Calculated properties

## Nb2N (P-31m), Ru on Nb's site
optB86b-vdW on r2SCAN geometries results
remark: not checked against measurements
Ru impurity formation energy, referenced to bulk Ru and bulk Nb: 2.10 eV

## zinc-blende GaP (#216), Ge substituting for P, q = -1, n_def = 1 × 10²⁰ cm⁻³, no scattering by free carriers
PBEsol (partly with r2SCAN force constants) + T-matrix and Boltzmann transport results
remark: the same calculation in r2SCAN missed its lab check on dopants that give free carriers; the defect's scattering is probably a little low
lattice thermal conductivity κL at room temperature including only the force-constant perturbation of the defect: 77.5 W/m-K

## 3C-SiC (F-43m) with N on 3.7% of the C sites (1.8×10²¹ cm⁻³), periodic array of neutral dopants, at the undoped r2SCAN lattice
DFT-r2SCAN results
remark: not checked against measurements
mean normal strain (εxx + εyy + εzz)/3 on freeing the cell: -0.174 %
doping-induced linear strain coefficient β (ε = βN): -0.97 Å3
computed Eg(strained) − Eg(unstrained) for the dopant-induced lattice strain alone: -0.003 eV

## pristine Ru(0001), reaction Hf(NMe2)4 → C8H23HfN4* + H* (by C-H scission; Hf(NMe2)4 = tetrakis(dimethylamido)hafnium) at a full inhibitor layer of hexanethiol (bound by HexSH → C6H13S* + ½ H2; 5.7 per nm²), A = 1.57 nm², P = 10 Pa
transition-state theory on rev-vdW-DF2//r2SCAN+rVV10 results
remark: not checked against measurements; from a constrained structure, not a true saddle; with estimated vibrations
Arrhenius activation energy of the surface reaction starting from the adsorbed state at 250 °C: 7.64 eV
log10[k(250 °C)/s⁻¹] for the adsorbed precursor state reacting: -65.0
decadic logarithm of the reaction probability per incident molecule at 250 °C: -81.2

## gaseous AuMe, name: methylgold
binary-encounter-Bethe (BEB) theory on Hartree-Fock orbitals with an ωB97M-V threshold results
remark: not checked against measurements; Hartree-Fock's electronic state may differ from DFT's
total electron ionization cross section at 10 eV: 0.121 Å²
total electron ionization cross section at 12 eV: 0.464 Å²
total electron ionization cross section at 15 eV: 1.55 Å²
total electron ionization cross section at 20 eV: 3.69 Å²
total electron ionization cross section at 30 eV: 6.50 Å²
total electron ionization cross section at 50 eV: 8.72 Å²

## the aqueous cleavage of the Ge-H bond of GeH(GeH3)2-H (a cluster model of germanium) by HF, no further explicit waters, etchant at 1 mol/L, direct path with no adduct
ωB97M-V/SMD//B3LYP-D4 results
remark: this method missed its lab check; ωB97M-V's barriers for Ge and SiGe are far above those from measured etch rates
overall free-energy barrier ΔG‡ (25 °C, largest climb from the reactants or any earlier minimum): 169.2 kJ mol⁻¹
log10 of the pseudo-first-order Eyring rate constant per bond in s⁻¹ at 25 °C and 1 mol/L etchant: -16.9
common logarithm of the per-bond second-order rate constant k2 in L mol⁻¹ s⁻¹ (Eyring theory, 25 °C, infinite dilution): -16.9

## gas-phase dissociative electron attachment e⁻ + HfCl2(OiPr) → HfCl2⁻ + OiPr
r2SCAN-D4//ωB97X-D3(BJ) results
remark: not checked against measurements
thermochemical threshold at 0 K: 4.18 eV

## monoclinic HfO2 (P21/c), Sc on Hf's site, with the pure elements as reservoirs
DFT-HSE06 results
remark: a hybrid suits this metal reservoir poorly; not checked against measurements
defect formation energy E^f for a mid-gap Fermi level: 0.78 eV
most stable charge state with the Fermi level at midgap: -1 e
ΔEf(q = +2) with the Fermi energy at the VBM: 1.54 eV
ΔEf(q = +1) with the Fermi energy at the VBM: 1.82 eV
ΔEf(q = -1) with the Fermi energy at the VBM: 3.62 eV

## gas-phase reaction Hf(CH3O)3Cp + cyclo[OSiH2OSiH2] → Hf(OSiH2OSiH2OCH3)(CH3O)2Cp, second reactant: a molecular model of a siloxane ring of two Si; surface modeled: silica
r2SCAN-D4//ωB97X-D3(BJ) results
remark: not checked against measurements
molar reaction enthalpy ΔrH at T = 298 K: -166.2 kJ mol⁻¹

## gas-phase reaction PH3 + NH3 → PH2(NH2) + H2
transition-state theory on r2SCAN-D4//PBE0-D3(BJ) results
remark: not checked against measurements; the barrier from the reactants' complex may be much higher
log10 of the pseudo-first-order rate coefficient (s⁻¹) at 200 °C under 100 Pa of the co-reactant: -24.0
log10 of the pseudo-first-order rate coefficient (s⁻¹) at 300 °C under 100 Pa of the co-reactant: -19.2
log10 of the pseudo-first-order rate coefficient (s⁻¹) at 400 °C under 100 Pa of the co-reactant: -15.9

## amorphous InZnO_x (In/Zn = 2/1), O atom (bonded to 4 In; 3.82 Å from the defect) at an O vacancy (charge +2; the missing O was bonded to 3 In; nearest metals In at 2.2 Å, In at 2.2 Å, In at 2.8 Å, In at 3.3 Å and In at 3.6 Å)
DFT-r2SCAN results
remark: such values missed their lab check; a learned potential made the glass; includes a lasting rearrangement of the glass
¹⁷O quadrupole coupling C_Q (eQV_zz/h): 2.79 MHz
quadrupole asymmetry parameter η: 0.28

## aqueous N2H4, singlet; ligand, in any protonation state: hydrazine
ωB97M-V/SMD//B3LYP-D4 with no outer waters results
highest occupied orbital eigenvalue εH: -9.642 eV
LUMO energy (may be a diffuse state): 1.590 eV
solvation energy from a continuum solvent model: -22.7 kJ mol⁻¹
molecular dipole moment: 2.79 D